Q: What does HSE06 hybrid DFT give for the O-decorated V_N near the interface between Al2O3 and GaN(0001) (0.9 Å deep in GaN, interface 2, N-face (000-1) GaN/Al2O3) (remark: one site in one model; a lower state of another sort isn't counted; not checked against measurements)?
A: The energy released on binding a free O atom when EF lies at the top of the GaN valence band is 6.01 eV.

Q: What does r2SCAN meta-GGA give for a V_N–O complex near the Si(001)/Si2N2O interface (0.2 Å on the silicon side of interface no. 1) (remark: one site in one model; the defect moves or rebonds away from this site; not checked against measurements)?
A: The energy released on binding a free O atom, with the defect in charge state +1 both before and after is 8.07 eV and the oxygen binding energy referenced to the free atom for a Fermi level at the silicon valence band edge (positive when bound) is 8.07 eV.

Task: estimate the HSE06 hybrid DFT result for an N vacancy with added O near the interface of SiO2 on Si3N4 (model 2) (0.0 Å deep in a-Si3N4, measured from interface 1) (remark: one site in one model; the defect moves or rebonds away from this site; includes a wider rearrangement of the stack; its rebonding leaves an atom further out short of a bond; an unsure charge correction; not checked against measurements).
Answer: energy released on binding a free O atom, with the Fermi level at the valence-band maximum of amorphous Si3N4 6.33 eV